| Crystal | Space group | Method | net magnetic moment μ [μB/atom] |
|---|---|---|---|
| ZrTi₂Ni₃As (zirconium titanium nickel arsenide) | Pmmn | DFT-r2SCAN | 0.00 |
| AsSe₂ | P2₁ | DFT-r2SCAN | 0.00 |